Calculated properties

Crystal	Case	Method	Re-C bond length to the leaving ligand in the reactant [Å]	Total Mayer-Wiberg bond order to the leaving ligand	Relaxed force constant of the bond that breaks [N/m]	QTAIM charge of the leaving ligand in the reactant [e]	De (frozen fragment geometries) [kJ mol⁻¹]
the gas-phase reaction ReCp(CO)2(NMe3) → ReCp(CO)(NMe3) + CO	-	PBE0-D3(BJ)	1.880	1.32	422	-0.44	362
the gas-phase reaction ReCp(vtms)(CO)2 → ReCp(vtms)(CO) + CO	vtms: vinyltrimethylsilane	PBE0-D3(BJ)	1.898	1.15	402	-0.32	336
gas-phase reaction ReCp(CO)2(SMe2) → ReCp(CO)(SMe2) + CO	-	PBE0-D3(BJ)	1.890	1.26	414	-0.40	359